Simulation summary

| formula | symmetry | system | theory | ΔE_sub [eV] |
|---|---|---|---|---|
| lanthanum indium arsenide (La5In2As) | I4/mcm | Sb_As, 1 in every 4 substituted | MACE-MPA-0 (machine-learned potential) | -0.02 |
| rhombohedral BiAlO3 | - | Na_Bi, 1 in every 8 substituted | PBEsol | 1.60 |